DFT results

Compound & Symmetry & Functional & Remark & ΔHf [eV per atom] \\
\hline
Sc2GaSn3 & I41/amd & DFT-LDA & doubtful: it includes the strain energy of another functional's geometry & -0.52 \\